Calculated properties

According to HSE06, a pair made of a H interstitial and a Sr dopant on a La site in hexagonal lanthanum(III) oxide (space group P-3m1) (charge -1, spin 1/2, about Cs symmetry, nucleus: La with 7 O at 2.32 to 2.81 Å, 4.76 Å from the atom with the most spin) (remark: this charge is never the stable one; the isotropic part lacks core polarization) has a ¹³⁹La isotropic hyperfine coupling constant of 22.6 MHz and a ¹³⁹La dipolar hyperfine term A_dip (A∥ = A_iso + 2A_dip) of 3.48 MHz.